With r²SCAN, we obtain for triclinic K2Au(HF2)F4 (P-1) an energy above hull (E_hull) of 39 meV atom⁻¹, a cohesive energy E_c of 3.38 eV atom⁻¹, a mass density of 3.86 g/cm³ and a formation energy E_f calculated with spin–orbit coupling (SOC) of -2.123 eV atom⁻¹.
With HSE, we obtain for triclinic MnSb2H4F16 (P-1) a largest magnitude of the magnetisation integrated over one Mn-centred atomic sphere of 4.28 μB.
Calculations on rhombohedral LaSc2MgCu4 (R-3m) with r²SCAN yield a shear modulus of 29.5 GPa, a Young's modulus of 76.4 GPa, a Poisson ratio (ν) of 0.30, a mass density of 5.52 g/cm³, a bulk modulus under hydrostatic loading of 59.7 GPa and a universal anisotropy factor A_U of 0.33.
Calculations on hexagonal AuIn (P63/mmc) with r²SCAN yield a mean Bader atomic volume of gold of 24.5 Å^3 and a mean Bader atomic volume of indium of 20.2 Å^3.
With r²SCAN, we obtain for cubic Ho4PdGa12 (Im-3m) a Ga 4p orbital occupancy per atom of 2.0 and a barycentre of the filled part of the Ga 4p band referenced to the Fermi energy of -3.54 eV.
With r²SCAN, we obtain for tetragonal Ta2FeRu5B2 (P4/mbm) an unsigned on-site spin magnetic moment (Fe, w/ SOC) of 3.23 μB.
With r²SCAN, we obtain for monoclinic SrZnV2O7 (P21/c) a bulk modulus B of 85 GPa.
Calculations on tetragonal Ta2FePd (P4/mmm) with r²SCAN yield a V_zz(Pd) of -2.49 ×10²¹ V/m², a η of the EFG at Pd of 0.00, a magnitude of e²qQ/h at the Pd site of 39.8 MHz and a highest nuclear quadrupole resonance frequency of palladium of 11.9 MHz.
With r²SCAN, we obtain for tetragonal HfTi2Mo (P4/mmm) an imaginary part of the interband dielectric function at 3 eV of 17 and an imaginary part of the interband dielectric function at 5 eV of 11.
Calculations on monoclinic PbGaBrCl2 (P21/m) with r²SCAN shifted to the HSE06 gap + spin-orbit coupling yield a long-wavelength refractive index of 2.09, an optical dielectric constant of 4.38, a refractive index at a wavelength of 589 nm of 2.20, an optical anisotropy Δn in the long-wavelength limit of 0.025, a Δn(589 nm) of 0.036 and an Abbe no. of 14.
With r²SCAN, we obtain for ScRuSn (Cmcm) a first-neighbor distance r(Ru–Sn) of 2.68 Å and a first-neighbor distance r(Sc–Ru) of 2.74 Å.
Calculations on monoclinic InSn2GeTe4 (P2/m) with r²SCAN+rVV10 yield a (ρλ)_max (worst transport axis) of 28.0 ×10⁻¹⁶ Ω m².
With r²SCAN, we obtain for hexagonal Sr2Mg6Al3 (P-62m) a lightness in the CIE L*a*b* color space of 81, a CIE 1976 a* coordinate of 0.00, a CIE b* of -4 and a chroma (C*_ab) of 4.
With r²SCAN, we obtain for monoclinic Sr8Ni3N8 (C2/m) an average Sr Bader charge of 1.44 e, an average Ni Bader charge of 0.45 e and an average N Bader charge of -1.61 e.
Calculations on C9H15NO (P21) with r²SCAN+rVV10 yield a V_zz(O) of -13.6 ×10²¹ V/m², a η of the EFG at O of 0.41, a magnitude of e²qQ/h at the O site of 8.43 MHz, a highest nuclear quadrupole resonance frequency of oxygen of 2.45 MHz, a V_zz(N) of -6.85 ×10²¹ V/m² and a η of the EFG at N of 0.27.
Calculations on orthorhombic Pu4C2Cl5 (Immm) with r²SCAN yield a (ρλ)_max (worst transport axis) of 879 ×10⁻¹⁶ Ω m² and a current spin polarisation P of -46 %.
Calculations on cubic Ba4Si23 (Pm-3n) with r²SCAN yield a Si–Si nearest-neighbor distance of 2.32 Å and a first-neighbor distance r(Ba–Si) of 3.32 Å.
Calculations on C6H20Cl4N4 (C2/m) with r²SCAN yield a r2SCAN band gap without spin-orbit coupling of 4.18 eV.
Calculations on rhombohedral ScTi2Fe9 (R-3m) with r²SCAN yield a V_zz(Sc) of 2.90 ×10²¹ V/m², a η of the EFG at Sc of 0.00, a magnitude of e²qQ/h at the Sc site of 15.4 MHz, a highest nuclear quadrupole resonance frequency of scandium of 3.30 MHz, a V_zz(Ti) of 0.39 ×10²¹ V/m² and a η of the EFG at Ti of 0.00.
With r²SCAN+rVV10, we obtain for La6AsSe5 (C2/m) an average La Bader charge of 1.56 e, an average As Bader charge of -1.86 e and an average Se Bader charge of -1.51 e.
With r²SCAN, we obtain for CsGe (P-43n) a Ge–Ge nearest-neighbor distance of 2.55 Å and a first-neighbor distance r(Cs–Ge) of 3.63 Å.
With r²SCAN, we obtain for hexagonal La2Cu2SnGe (P-6m2) a reflectivity for light of wavelength 450 nm of 40 %, a reflectivity for light of wavelength 550 nm of 42 %, a reflectivity for light of wavelength 633 nm of 47 % and a reflectivity for light of wavelength 650 nm of 48 %.
Calculations on triclinic Li2BaIrCl8 (P-1) with HSE yield a largest magnitude of the magnetisation integrated over one Ir-centred atomic sphere of 0.55 μB.
Calculations on triclinic Na2LiNiCl6 (P1) with r²SCAN+U yield an energy above hull (E_hull) of 104 meV atom⁻¹ and a mass density of 2.50 g/cm³.
With r²SCAN+rVV10, we obtain for orthorhombic MnSbSe2Br (Pnma) an elastic constant C11 of 59.5 GPa, an elastic constant C12 of 28.8 GPa, an elastic constant C13 of 21.2 GPa, an elastic constant C22 of 82.7 GPa, an elastic constant C23 of 27.0 GPa and an elastic constant C33 of 52.2 GPa.
Calculations on V3NiRu4 (I4/mmm) with r²SCAN yield a μ_0M_s of 0.065 T and a degree of spin polarisation at the Fermi energy of -70 %.
With r²SCAN shifted to the HSE06 gap + spin-orbit coupling, we obtain for CsHIF7 (P-1) a long-wavelength refractive index of 1.55, an optical dielectric constant of 2.41, a refractive index at a wavelength of 589 nm of 1.57, an optical anisotropy Δn in the long-wavelength limit of 0.075, a Δn(589 nm) of 0.079 and an Abbe no. of 44.
Calculations on cubic Li4Ge (P213) with r²SCAN + spin-orbit coupling yield a spin-orbit-induced spin splitting in the valence band of 7 meV and a SOC-induced conduction-band spin splitting of 9 meV.
Calculations on tetragonal Y2InGa2 (P4/mbm) with r²SCAN yield a real dielectric function ε_1(633 nm) of 1.8 and an imaginary relative permittivity (2nk) at 633 nm of 19.
Calculations on monoclinic Tl3Bi2PuSe6 (C2/m) with r²SCAN+rVV10 yield a magnetic moment of 0.00 μB per atom.
With r²SCAN, we obtain for tetragonal V2RhPd (P4/mmm) an atomic volume of 13.8 Å³/atom.
Calculations on tetragonal Ca2Rh5B2Sb (P4/mbm) with r²SCAN yield a magnitude of e²qQ/h at the B site of 0.424 MHz, a highest nuclear quadrupole resonance frequency of boron of 0.232 MHz, a V_zz(Sb) of 23.1 ×10²¹ V/m², a η of the EFG at Sb of 0.00, a magnitude of e²qQ/h at the Sb site of 303 MHz and a highest nuclear quadrupole resonance frequency of antimony of 91.0 MHz.